compound	symmetry	method	DOS(E$_{F}$) [per eV per atom]
Nb-V-Mo compound NbV$_{3}$Mo$_{4}$	P4/mmm, no. 123	r2SCAN	0.60
Ba$_{3}$PBr$_{2}$	Fddd, no. 70	r²SCAN+rVV10	0.37